Calculated properties

Calculations on Ca3PdSn3Bi2 (space group P-62m) with r²SCAN+rVV10 yield a ρλ product along the least favorable axis of 24.8 ×10⁻¹⁶ Ω m².